First-principles data

Crystal  Space group  Method  Arithmetic mean of the Voigt and Reuss shear moduli [GPa]  Young's modulus (Voigt–Reuss–Hill average) [GPa]  Frequency of the highest optical mode at Γ in the computed cell [cm^-1]  Mixing energy relative to TaNb<sub>3</sub>P<sub>4</sub> and TaV<sub>3</sub>P<sub>4</sub> in the Cm structure [meV per atom]
Nb<sub>2</sub>P<sub>4</sub>TaV  Cm  SevenNet-l3i5 (machine-learned potential)  94.38  243.8  386.6  13.45